HSE06 hybrid DFT run on NbAgO3 (space group Cmcm) finished: computed band gap = 2.42 eV; vs measured: NbAgO3 (phase not stated): band gap = 2.7 eV
HSE06 hybrid DFT run on ScZnCsSe3 (space group Cmcm) finished: computed band gap = 2.60 eV
HSE06 hybrid DFT run on CdCN2 (space group I-42d) finished: computed band gap = 3.78 eV
r2SCAN+rVV10 run on RbIn3S5 (space group P2/m) finished: computed band gap = 1.59 eV
HSE06 hybrid DFT run on Ga2S3 (space group P-3m1) finished: computed band gap = 1.01 eV; vs measured: Ga2S3 (Cc): band gap = 2.8 eV
HSE06 hybrid DFT run on SrSi2O5 (space group P-1) finished: computed band gap = 6.74 eV
QSGW run on Al3AgP2Te2 (space group P-4m2) finished: computed band gap = 1.94 eV
r2SCAN meta-GGA run on Cr2ThGe2C (space group P4/mmm) finished: computed band gap = 0.00 eV